| formula | symmetry | case | method | remark | result |
|---|---|---|---|---|---|
| wurtzite AlN | P6_3mc | Zn dopant on an Al site (Zn_Al), charge +1, spin 1, about Cs symmetry, nucleus: Al with 4 N at 1.87 to 1.93 Å, 1.93 Å from the atom with the most spin | DD-PBE0 on HSE06 geometries | - | aluminum-27 nuclear quadrupole coupling eQV_zz/h 6.87 MHz; N↑ − N↓ in the atom's Voronoi cell 0.000 electrons |
| reaction Ni(dmap)2* + H* → Ni(dmap)* + Hdmap* on Ni/Si-terminated NiSi(010) (axes b < a < c) | - | Hdmap: 1-dimethylamino-2-propanol, dmap: 1-dimethylamino-2-propoxide | harmonic transition-state theory on rev-vdW-DF2 | this method missed its lab check on barriers; the surface itself rearranges; the path's real top is probably higher; only an estimate, as no saddle converged | log10 of the forward rate constant in s⁻¹ at 200 °C, per site at unit coverages 4.8; log10 of the forward rate constant in s⁻¹ at 300 °C, per site at unit coverages 6.0; log10 of the forward rate constant in s⁻¹ at 400 °C, per site at unit coverages 6.9; log₁₀(k_−1/s⁻¹), reverse step, per site with θ = 1 for each reacting adsorbate, T = 300 °C 0.0 |
| bare (10-10) face of GaN | - | C atom (bonded to 3 H and N; one of 8 alike) of intact adsorbed Sn(NMe2)4, coverage = 1.01/nm2 | r2SCAN+rVV10 | - | minimum bond distance r_min(C–H) 1.09 Å; longest C-H bond distance 1.10 Å; d(C–N) 1.44 Å; height z (z = 0 at the top heavy atom of the adsorbate-free surface) 4.4 Å |
| a Si vacancy near the interface of Si4O5N2 on Si(001) | - | 1.0 Å into the Si from interface 1, at a site bonded to 1 O + 3 Si | hybrid DFT (HSE06) | one site in one model; a nearby site is lower; a lower state of another sort isn't counted; this method missed its lab check | effective correlation energy U_eff at charge state 0 0.96 eV |
| adsorbate-free Co(0001) | - | Cl atom (in Cl4Ta; bonded to Ta, and to 2 Co of the surface; one of 2 alike) of the adsorbed product of the step TaCl5 → TaCl4* + Cl*, coverage = 1.19/nm2 | PBEsol ΔSCF on r2SCAN+rVV10 geometries | its lab check passed, but had no case like this; the product may have lower forms | Cl 2p3/2 binding energy (referenced to the Fermi level, calibrated to one measured line) 199.01 eV |
| Al2O3 (amorphous, bare surface) | - | Br atom (bonded to Al of the surface) of reacted HBr (split into Br (on Al) and H (on O)), coverage = 0.90/nm2 | r2SCAN ΔSCF on r2SCAN+rVV10 geometries | its lab check passed, but had no case like this; one small patch, and a learned potential made the glass; other products may be lower | EB(Br 3d5/2) (adsorbate-free surface E_vac = 0, calibrated to one experimental line) 74.62 eV |
| clean (001) surface of anatase TiO2 | - | etch step CHF3(g) → CF2 (near the surface, with no covalent bond to it) + F (on 1 Ti) + H (on 1 O), with the surface's Ti-O parted (CHF3 breaking its C-F bond), A = 1.28 nm² per surface cell | rev-vdW-DF2//r2SCAN+rVV10 | not checked against measurements; the surface is metastable, as it has a lower form | binding energy of the reactant on the surface before reaction (negative if bound) -0.38 eV; product energy with respect to the separated reactants 0.07 eV |
| Ag substituting for Ir at the Σ3 (111)[1-10] symmetric tilt grain boundary in CsCl-type IrAl | - | one solute atom per 0.62 nm² | DFT (PBEsol) | not checked against measurements; the fracture surfaces are metastable | Δ(2γ_int) per solute atom in the Rice-Wang model, solute at its most stable site on either fracture surface (negative = embrittling) -2.04 eV |
| α-cristobalite SiO2(101) with 4.9 single silanols per nm² | - | reaction O-AlMeCl* + H2O → O-AlMe(OH)* + HCl (co-reactant's ligand exchange; following O-H* + AlMe2Cl → O-AlMeCl* + CH4; the grafted Al is bonded to one O and one OH of the surface), 1.63 nm² cell | transition-state theory on HSE06-D3(BJ)//r2SCAN+rVV10 with a CCSD(T) cluster correction | r2SCAN+rVV10 missed its lab check on barriers; a higher saddle may lie on the way | log10 of the reaction rate per free site (s⁻¹) from the gas phase at 1 Torr and 200 °C -2.5; log10 of the reaction rate per free site (s⁻¹) from the gas phase at 1 Torr and 300 °C -1.8; log10 of the reaction rate per free site (s⁻¹) from the gas phase at 1 Torr and 400 °C -1.2; log10(kf/s⁻¹) at 100 °C starting from the adsorbed pre-reaction complex -6.2; log10(kf/s⁻¹) at 200 °C starting from the adsorbed pre-reaction complex -2.3; log10(kf/s⁻¹) at 300 °C starting from the adsorbed pre-reaction complex 0.3 |
| gaseous GeH3(SiH3) | - | name: (silyl)germane | binary-encounter-Bethe (BEB) theory on Hartree-Fock orbitals with an ωB97M-V threshold | this method missed its lab check | total electron ionization (EI) cross-section maximum 9.10 Å² |
| SnF4(001) slab | - | ligand transfer F* + Hhfac → hfac* + HF, which hands hfac to a top Sn atom (originally bonded to 6 F), A = 1.65 nm² per surface cell | HSE06-D3(BJ)//r2SCAN+rVV10 | r2SCAN+rVV10 missed its lab check on barriers; a higher saddle may lie on the way | E(TS) − E(adsorbed state) 0.48 eV; ETS − E_separated reactants 0.18 eV; reverse barrier height referenced to the adsorbed products 0.01 eV |
| the second transition state in the aqueous cleavage of the Si-O bond of Si(OH)2-O in the ring Si(OH)2O(SiH2O)4 (a cluster model of SiO2) by two HF | - | 3 further explicit waters, etchant at 1 mol/L, its parts already together, associative path; at this point: H transfer | ωB97M-V/SMD//B3LYP-D4 | - | Wiberg index of the scissile Si–O bond to the leaving group 0.42; IAO partial charge of the central Si 1.92 e; intrinsic atomic orbital (IAO) charge of the departing oxygen -0.89 e |